Calculated properties

Within PET-OMat-S (machine-learned potential), Li2CuBi (space group F-43m) is found to have a shear modulus (Hill average) of 19.99 GPa, a Young's modulus (Hill average) of 52.16 GPa, an elastic constant C11 of 53.97 GPa, an elastic constant C12 of 39.81 GPa, an elastic constant C44 of 38.75 GPa and a Poisson's ratio (Hill average) of 0.305.

In5GaAs2Bi4 (space group C2) was studied in PET-OMAD-S (machine-learned potential), where its shear modulus (Hill average) equals 16.12 GPa, its Young's modulus (Hill average) equals 42.67 GPa, its Poisson's ratio (Hill average) equals 0.323, its longitudinal speed of sound in a polycrystal equals 3.019 km/s, its transverse speed of sound in a polycrystal equals 1.542 km/s and its elastic Debye temperature equals 159.9 K.

Within PET-OMAD-S (machine-learned potential), ScZr2Al (space group P4/mmm) is found to have a shear modulus (Hill average) of 35.76 GPa, a Young's modulus (Hill average) of 93.59 GPa, an elastic constant C11 of 121.2 GPa, an elastic constant C12 of 50.51 GPa, an elastic constant C13 of 71.57 GPa and an elastic constant C33 of 104.7 GPa.

Within EAM (force field), Mo2W7 (space group P-3m1) is found to have a shear modulus (Hill average) of 150.2 GPa, a Young's modulus (Hill average) of 385.4 GPa, an elastic constant C11 of 494.9 GPa, an elastic constant C12 of 195.8 GPa, an elastic constant C13 of 197.3 GPa and an elastic constant C33 of 496.4 GPa.

Within SevenNet-l3i5 (machine-learned potential), CsCaAs (space group P4/nmm) is found to have a shear modulus (Hill average) of 6.62 GPa, a Young's modulus (Hill average) of 16.27 GPa, an elastic constant C11 of 32.02 GPa, an elastic constant C12 of 9.46 GPa, an elastic constant C13 of 7.62 GPa and an elastic constant C33 of 6.73 GPa.

SrVNO2 (space group P4mm) was studied in HSE, where its shear modulus (Hill average) equals 52.62 GPa, its Young's modulus (Hill average) equals 134.0 GPa, its highest zone-centre vibration of the computed cell equals 1059 cm⁻¹ and its Poisson's ratio (Hill average) equals 0.273.

FeVF6 (space group Fm-3m) was studied in PET-OMat-S (machine-learned potential) (remark: not the ground state), where its shear modulus (Hill average) equals 50.04 GPa, its Young's modulus (Hill average) equals 129.2 GPa, its elastic constant C11 equals 250.5 GPa, its elastic constant C12 equals 29.19 GPa, its elastic constant C44 equals 27.51 GPa and its Poisson's ratio (Hill average) equals 0.291.

HgZn5Se6 (space group P3m1) was studied in PET-MAD-S 1.6+D3(BJ) (machine-learned potential), where its shear modulus (Hill average) equals 24.94 GPa, its Young's modulus (Hill average) equals 65.72 GPa, its elastic constant C11 equals 92.42 GPa, its elastic constant C12 equals 44.22 GPa, its elastic constant C13 equals 38.61 GPa and its elastic constant C33 equals 113.9 GPa.

Zr5Ta (space group P-62m) was studied in EAM (force field) (remark: doubtful: the cell is unstable against strain in DFT), where its shear modulus (Hill average) equals 30.34 GPa, its Young's modulus (Hill average) equals 82.90 GPa, its elastic constant C11 equals 139.7 GPa, its elastic constant C12 equals 91.93 GPa, its elastic constant C13 equals 71.15 GPa and its elastic constant C33 equals 184.2 GPa.

Rb4Pd2SeS3 (space group Cm) was studied in MACE-MPA-0 (machine-learned potential), where its shear modulus (Hill average) equals 12.94 GPa, its Young's modulus (Hill average) equals 33.79 GPa, its highest zone-centre vibration of the computed cell equals 308.3 cm⁻¹, its energy of mixing from Rb2PdS2 and Rb2PdSe2 in the Immm structure equals 2.730 meV/atom, its Poisson's ratio (Hill average) equals 0.306 and its longitudinal speed of sound in a polycrystal equals 3.275 km/s.

HfScIn (space group P4/nmm) was studied in PET-OMat-S (machine-learned potential), where its shear modulus (Hill average) equals 22.82 GPa, its Young's modulus (Hill average) equals 62.10 GPa, its elastic constant C11 equals 97.42 GPa, its elastic constant C12 equals 70.98 GPa, its elastic constant C13 equals 49.05 GPa and its elastic constant C33 equals 136.1 GPa.

Within PET-OMat-S (machine-learned potential), In3GaP2Sb2 (space group C2/m) is found to have a shear modulus (Hill average) of 21.52 GPa, a Young's modulus (Hill average) of 56.82 GPa, a Poisson's ratio (Hill average) of 0.320, a longitudinal speed of sound in a polycrystal of 3.600 km/s, a transverse speed of sound in a polycrystal of 1.853 km/s and an elastic Debye temperature of 214.7 K.